| Compound | Symmetry | Theory | Electrons per atom (filled shells, Ni 3d) | Band centre from the Fermi level (filled shells, Ni 3d) [eV] | Electrons per atom (filled shells, As 4s) | Band centre from the Fermi level (filled shells, As 4s) [eV] | Electrons per atom (filled shells, As 4p) | Band centre from the Fermi level (filled shells, As 4p) [eV] |
|---|---|---|---|---|---|---|---|---|
| Ni8As2P | #71 | r²SCAN | 8.9 | -2.19 | 1.6 | -13.02 | 3.8 | -5.66 |